Compound & Symmetry & Method & Result \\
\hline
tetragonal GaZnAu$_2$Ba & I$\bar{4}$m2, No. 119 & r2SCAN & mean Bader basin volume V$_{Bader}$ of Ba 26.1 Å^3; mean Bader basin volume V$_{Bader}$ of Au 27.9 Å^3; mean Bader basin volume V$_{Bader}$ of Zn 15.9 Å^3; mean Bader basin volume V$_{Bader}$ of Ga 17.4 Å^3 \\
tetragonal Tc$_2$PuGe$_2$C & P4/mmm, No. 123 & r2SCAN & mean Bader basin volume V$_{Bader}$ of Pu 20.0 Å^3; mean Bader basin volume V$_{Bader}$ of Tc 14.9 Å^3; mean Bader basin volume V$_{Bader}$ of Ge 17.0 Å^3; mean Bader basin volume V$_{Bader}$ of C 9.9 Å^3 \\